Crystal & Space group & Functional & Mean distance between the zirconium site and the 3 closest atoms [Å] \\
\hline
Hf4ZrVN4 & Cm & DFT (r2SCAN) & 2.194 \\